Simulation summary

According to DFT (r2SCAN), an O atom (neighbours Ga at 1.88 Å (which has 3 O), Ga at 1.90 Å (4 O), Ga at 1.92 Å (5 O); 2.95 Å from the defect) at an O vacancy (charge +1; the missing O was bonded to 4 Ga; nearest metals Ga at 1.8 Å, Ga at 2.2 Å, Ga at 2.2 Å, Ga at 2.3 Å and Ga at 3.4 Å) in non-crystalline Ga₂O₃ (remark: a learned potential made the glass; this form is never the stable one in HSE06) has a s-like net spin within the atom's PAW radius of 0.005 electrons and a spin-up minus spin-down p occupancy of the atom's PAW sphere of 0.045 electrons.

At the B2GP-PLYP-D3(BJ)//ωB97X-D3(BJ) level, the gas-phase dissociative electron attachment e⁻ + GaMe2(OMe) → GaMe2⁻ + OCH3 (remark: not checked against measurements) shows a thermochemical threshold at 0 K of 3.19 eV.

According to HSE06 on r2SCAN+rVV10 geometries, Sc in place of Ga paired with O in place of N at the 180° domain wall on (10-10) in wurtzite GaN (the zigzag inversion boundary IDB*, charge +1, defect at (0.333, 0.667, 0) and (-0.333, 0.333, 0) of the non-polar parent's cell, one defect per 99 Å² of wall, wall moving held flat) (remark: not checked against measurements) has a domain-wall motion barrier without the defect, for the same wall area of 3.425 eV.

According to rev-vdW-DF2, PH₃ adspecies on the Si-terminated (011) surface of PtSi (cell axes b < a < c) (remark: this method missed its lab check on binding energies) has a ΔG_ads (harmonic approximation, 200 °C, 10 Pa) of 0.38 eV, a ΔG_ads (harmonic approximation, 300 °C, 10 Pa) of 0.61 eV and a ΔG_ads (harmonic approximation, 400 °C, 10 Pa) of 0.83 eV.

According to r2SCAN+rVV10, a surface C atom (bonded to 3 H, and to O of the adsorbate; 0.1 Å below the adsorbate-free surface's top heavy atom) beside reacted H2O2 (split into OH (on Si) and CH4O (with CH3 from the slab, with no bond to the surface)) on amorphous SiO2 with 4.1 Si-CH3 per nm² (coverage 0.69 per nm²) (remark: one small patch, and a learned potential made the glass; other products may be lower) has a length of the C–H bond of 1.09 Å and a C–O bond length to the adsorbate of 1.43 Å.

At the DFT (r2SCAN) level, an N vacancy in the near-interface region of Si₃N₄ on polar-face GaN (4.0 Å into the amorphous Si3N4 from interface 2, the N face, (000-1), of GaN against Si3N4, at a site bonded to 3 Si) (remark: one site in one model; one charge is only metastable; the same calculation in HSE06 missed its lab check) shows an ε(+1/0) − E_VBM, GaN of 3.04 eV.

According to RPBE, a 4-atom Ru cluster on TiN(111), with a full layer of O in the places of the next N, and H on one O in three (lowest form found, unreacted with the surface) (remark: the same calculation in r2SCAN+rVV10 missed its lab check; rests on an intact structure that is metastable against reacting with the surface; its magnetic state differs between methods; an idealized termination) has an energy released per atom when isolated adatoms aggregate into the cluster (positive if exothermic) of 2.01 eV, a dissociation energy for loss of one atom as an isolated adatom of 3.04 eV, a ΔE per atom relative to bulk metal of 2.93 eV, a binding energy per atom relative to free atoms (positive = bound) of 3.04 eV and a dissociation energy into adsorbed 2-atom and 2-atom clusters of 3.96 eV.

According to DFT (LDA), rutile-structured TiO₂ with Mg-for-Ti and F-for-O substitutions (1 and 2, respectively, per 8-f.u. supercell) (lowest arrangement found, stress-free, space group C2/m, the ideal rutile cell's axes a ≤ b, single domain at 0 K and fixed strain) (remark: the same calculation in r2SCAN+rVV10 missed its lab check; functionals disagree over twofold along one direction; undoped rutile TiO2 comes out much too soft) has a min. principal dielectric constant (static) of 42.5, a middle eigenvalue of ε_static of 93.1 and an ε_static (largest eigenvalue) of 141.

At the LAK on r2SCAN geometries level, a metal with a share of the trapped electrons at an O vacancy holding one H (charge -1; with two electrons trapped on metals) in amorphous In-Ga-Zn oxide (In:Ga:Zn = 1:3:2) (remark: such values missed their lab check; a learned potential made the glass; most sites may ionize in a larger cell; some sites include a lasting rearrangement of the glass; most sites are probably less stable than at charge +1) shows a magnitude of the ⁶⁷Zn quadrupole coupling constant C_Q, averaged over 5 sites where the metal is Zn of 23.8 MHz, a 5-site minimum of the magnitude of C_Q = eQV_zz/h for Zn-67 where the atom in question is Zn of 12.3 MHz, a ⁶⁷Zn C_Q magnitude (max of 5 Zn sites) of 45.7 MHz and a variability (1 SD) in the magnitude of the ⁶⁷Zn QCC (C_Q) across 5 Zn-occupied sites of 13.6 MHz.

According to ωB97M-V//r2SCAN+rVV10, the reaction O-H* + MoO2Br2 → O-MoO2Br* + HBr at a full inhibitor layer of acetylacetone (enol) (bound by Hacac + OH* → C5H7O2* + H2O; 3.6 per nm²), less one molecule per cell, on amorphous Al₂O₃ film surface with an areal OH density of 7.2/nm² (1.11 nm² cell) (remark: not checked against measurements; one patch of a glass that a learned potential made; the slab has a lower form) has an energy of the adsorbed products relative to the separated reactants of -0.87 eV and a reaction energy between isolated reactants and isolated products of -0.84 eV.

According to DFT (r2SCAN), a near-interface interstitial H atom in the pseudomorphic Al₀.₂₅Ga₀.₇₅N-on-GaN(0001) stack (5.0 Å into the Al0.25Ga0.75N from interface 1, the Ga face, (0001), of GaN against Al0.25Ga0.75N, bonded to 1 N at charge +1, bonded to 1 Al + 2 Ga at charge -1, Fermi level at the VBM of GaN, against H2 molecules) (remark: one site in one model; not checked against measurements) has a defect formation energy in charge state +1 of 0.05 eV, a defect formation energy in charge state 0 of 2.92 eV and a defect formation energy in charge state -1 of 4.36 eV.

According to r2SCAN+rVV10, the clean Cu(100) surface after uptake of 1.0 O atoms/nm² (1.01 nm² cell) (remark: from a provisional projection) has an ICOHP(O-Cu), mean for added O bonded to 4 Cu of -1.77 eV and a mean O-Cu bond order (ICOBI) for added O bonded to 4 Cu of 0.21.

At the DFT (r2SCAN) level, W replacing Ga, plus added H, near the interface of an amorphous HfO₂ layer on amorphous InGa₃Zn₂O₈ (5.8 Å into the amorphous InGa3Zn2O8 from interface 1) (remark: one site in one model; one charge is only metastable; the glass itself may hold the carrier; includes a wider rearrangement of the stack; the same calculation in HSE06 missed its lab check) shows an ε(+4/+3) − E_VBM, a-InGa₃Zn₂O₈ of 1.97 eV.

At the optB88-vdW//rev-vdW-DF2 level, the reaction Ni(cyclo[CCHCHCHCH])(Cp)* → Ni(Cp)* + cyclo[CCHCHCHCH]* on Si-terminated NiSi2(111) (remark: the same calculation in rev-vdW-DF2 missed its lab check) shows an activation energy from the adsorbed reactant of 0.25 eV.

According to CCSD(T) with measured sublimation enthalpies, the deposition of solid Rh from RhH(CO)₄ vapor and 9/2 equiv of O₃ gas with release of 4 CO₂, 9/2 O₂ and 1/2 H₂O as gases has a heat of reaction at 298 K (ΔH) of -18.53 eV.

At the rev-vdW-DF2 level, AlH(hfac) adsorbed on Al-terminated θ-CuAl2(001) (hfac: hexafluoroacetylacetonate) shows an adsorbate-induced work function change, one adsorbate per 1.83 nm² of 0.41 eV and a highest-frequency harmonic mode of the adsorbate of 3094 cm-1.

At the optB88-vdW//r2SCAN+rVV10 level, the reaction OctSH → C8H17S* + H* (OctSH = 1-octanethiol) on pristine W(110) (1.48 nm² cell) (remark: r2SCAN+rVV10 missed its lab check on barriers; crowded by its periodic images) shows an activation energy E_a referenced to the adsorbed state of 0.34 eV and a TS energy relative to separated reactants of -1.95 eV.

According to RPBE//rev-vdW-DF2, the reaction cyclo[CCHCH2CH2CHCH]* → cyclo[CCHCH2CHCHCH]* + H* on Co(0001) (remark: not checked against measurements) has an energy of reaction with all species adsorbed separately of -0.10 eV.

At the PBE0-D3(BJ) level, gaseous GaCl2(dmae) (dmae: 2-dimethylaminoethoxo) shows a μ of 6.81 D, a HOMO level of -7.64 eV, a computed HOMO-LUMO separation of 7.10 eV, a ZPVE of 390.9 kJ mol⁻¹, an absolute entropy at 298 K (standard state) of 445 J/(mol K) and a harmonic ν̃ of the most intense IR band of 1144 cm-1.

According to r2SCAN+rVV10, ZrO₂ (polar orthorhombic Pca2₁) doped with Sm on 18.8% of the cation sublattice and charge-balanced by vacancies on 4.69% of O sites (stress-free, one quasi-random Zr26Sm6O61 cell) (remark: the polar phase is strongly distorted) has a cell volume divided by the number of cation sites of 35.24 Å3 and a mean polar shift of the anions from ideal fluorite positions of 0.167 Å.

According to DFT (r2SCAN), the coincidence interface of W(110) with N-terminated TiN(111) (matched at 14:13 surface cells, rotated by 0.8°, TiN strained by 0.8% and -2.2%) (remark: not checked against measurements; an idealized interface; its electronic or magnetic state is unsure) has a cleavage energy within the W, with the interfacial W layer remaining attached of 6.65 J/m^2.

At the DFT-PBEsol level, lithium and vanadium co-doped AlN, hexagonal BN-like polymorph with planarity enforced, 4.17% and 4.17% of cation sites respectively (stress-free, one quasi-random Al44Li2V2N48 cell) (remark: not checked against measurements) shows an energy above the wurtzite phase of 128.5 meV per formula unit.

At the r2SCAN+rVV10 level, the manganese–oxygen vacancy pair (Mn on the Ti site) located at the 180° (100) domain boundary in tetragonal PbTiO₃ (with a and b clamped to SrTiO3, charge 0, defect at (0.5, 0.5, 0.5) and (0.5, 0.5, 0) of the non-polar parent's cell, one defect per 65 Å² of wall, wall moving held flat) (remark: not checked against measurements; the defect partly reverses its neighbours; the wall slides freely from some places) shows an E_a for domain-wall motion past the defect (overall, easy direction) of 0.404 eV and an overall energy barrier for the domain wall to pass the defect, harder direction of 0.647 eV.

According to DFT (r2SCAN), a Ga atom (bonded to 4 O; 2.50 Å from the defect) at interstitial H (charge -1; as H on metal; nearest metals In at 1.9 Å, In at 1.9 Å, Ga at 2.5 Å, Ga at 2.6 Å and In at 3.2 Å) in a-InGaO (In:Ga = 2:1) (remark: not checked against measurements; a learned potential made the glass; usually not the lowest form at this charge; includes a lasting rearrangement of the glass; without the cell's charged background, about 0.2 eV higher per unit of positive charge; with the core hole its sign may differ) has a Ga 1s XPS binding energy shift (initial-state approximation) referenced to the mean of all Ga sites in the defect-free film of -0.03 eV and an initial-state Ga 1s core-level shift (CLS) from the same atom's binding energy in the pristine structure of -0.17 eV.

According to HSE06 (partly with r2SCAN force constants) + T-matrix and Boltzmann transport, the F interstitial in wurtzite zinc(II) oxide [P6₃mc] (charge -1, no free-carrier scattering, 1e20 defects/cm³, averaged over directions) (remark: the same calculation in r2SCAN missed its lab check on dopants that give free carriers; the defect's scattering is probably a little low) has a k_L (T = 300 K, boundary scattering length 20 nm) of 9.55 W/m·K, a k_L (T = 300 K, boundary scattering length 100 nm) of 18.1 W/m·K and a k_L (T = 300 K, boundary scattering length 1000 nm) of 30.2 W/m·K.

According to binary-encounter-Bethe (BEB) theory on Hartree-Fock orbitals with an ωB97M-V threshold, gaseous AlCl2(NHMe) (name: dichloro(methylamido)aluminium) (remark: not checked against measurements) has a total electron-impact ionization cross section Q_ion(70 eV) of 13.6 Å², a total electron-impact ionization cross section Q_ion(100 eV) of 13.1 Å², a total electron-impact ionization cross section Q_ion(200 eV) of 10.2 Å², a total electron-impact ionization cross section Q_ion(500 eV) of 5.91 Å² and a total electron-impact ionization cross section Q_ion(1000 eV) of 3.56 Å².

At the DFT-PBEsol level, S substituting for Ti at the metastable form of the coincidence interface of C54 TiSi2(001) with N-terminated TiN(111) (one solute atom per 1.38 nm², matched at 7:19 surface cells, rotated by 4.2°, TiN strained by -3.1% and -3.6%, with a the shortest axis and c the longest) (remark: not checked against measurements; an idealized interface, with no sites tried inside the TiN; the clean interface may be only metastable; the solute relaxes over 1 Å off that site) shows a solute binding energy at the most stable site relative to a substitutional site in bulk TiSi₂, negative if bound of -2.16 eV.

At the r2SCAN+rVV10 level, a free-standing (001) film of 6 cation layers cut from polar orthorhombic (Pca21) Hf0.5Zr0.5O2 (polar axis c, Hf and Zr in alternate planes, 1×2 cell, with 2 × (OH⁻ added on the positive face and H⁺ added on the negative face), doped with 1 La for Hf and 1 interstitial H per 53 Å² cell, dopants in the outermost cation layer at the polarization's positive face) (remark: not checked against measurements) shows an ECN_av(La) of 6.0, a mean La bond distance of 2.477 Å, a mean Bader charge q_B of lanthanum of 2.20 e, a shortest La–H distance of 4.70 Å and an average change in host bond vectors far from the dopant sites of 0.01 Å.

At the scalar-relativistic PBE0 level, a free pair of neutral helium and titanium atoms (lowest electronic state found, relative to the separate atoms) (remark: not checked against measurements) shows an interaction energy ΔE_int at 0.6 Å of 76.30 eV, an interaction energy ΔE_int at 0.7 Å of 48.21 eV, an interaction energy ΔE_int at 0.8 Å of 31.55 eV, an interaction energy ΔE_int at 0.9 Å of 20.76 eV, an interaction energy ΔE_int at 1 Å of 13.55 eV and an interaction energy ΔE_int at 1.1 Å of 8.764 eV.

At the DFT (r2SCAN) level, the N-Mg pair (N_O–Mg_Hf) in monoclinic hafnium dioxide [P2₁/c] (charge +2, at a 3-fold site of O, C1 symmetry, local vibrational mode: the highest of 2, mainly a stretch of O-N) (remark: its lab check passed, but had no case like this) shows a harmonic frequency of 1178 cm-1, a harmonic frequency ω with nitrogen-15 substituted for the defect's nitrogen-14 atom of 1157 cm-1 and a harmonic vibrational frequency with ¹⁸O substituted for ¹⁶O at an O site 1.32 Å from the defect N atom of 1153 cm-1.

According to ωB97M-V/SMD//B3LYP-D4 with no outer waters, [WO₂(C₂H₄NO₂)(C₂H₅NO₂)(OH)](aq) (distorted octahedral, singlet, ligand bound by 1 amine N and 2 carboxyl O, protonated at amine N; ligand, in any protonation state: glycinate) has a smallest Wiberg index between tungsten and a coordinated carboxyl oxygen of 0.29, a max WBI(W–O_carboxyl) of 0.51, a W-N(amine) bond order (Wiberg) of 0.28, a Wiberg bond order, W–oxo (minimum) of 1.62, a WBI_max(W=O) of 1.67 and a Wiberg bond order of the W–hydroxide bond of 0.81.

According to a mean-field microkinetic model on rev-vdW-DF2 (worse than guessing on published processes), thermal ALD of CoAl on Al/Co-terminated CoAl(110) from CoCp2, then Al(N(CH3)2)3, then H2 (doses: 10 Pa for 2 s then 100 Pa for 10 s then 100 Pa for 10 s, with 5 s purges) (remark: this model missed its lab check; the model has no sink for the precursor's carbon, so any that stays limits growth; self-limited growth, off the film's composition, with solid C favoured) has a net Al atom uptake per ALD cycle at 400 °C of 2.1 atoms/nm² and a net Co atom uptake per ALD cycle at 400 °C of 0.86 atoms/nm².